DFT results

| Formula | Space group | Case | Theory | Result |
|---|---|---|---|---|
| SrPbO3 | Pm-3m | - | r²SCAN | D(E) averaged from about 0.2 eV below to about 0.2 eV above E$_F$ 0.116 states/eV per atom |
| V$_4$ZrS$_{10}$ | P$\bar{3}$m1 | -3% equibiaxial strain in (0001) | r²SCAN+rVV10 | D(E) averaged from about 0.4 eV below to about 0.4 eV above E$_F$ 0.453 states/eV per atom; spin polarization near the Fermi level 65.20 %; maximum local spin moment 1.158 μB; elastic strain energy 19.71 meV/atom; ⟨σ$_∥$⟩ (tension positive) -5.528 GPa |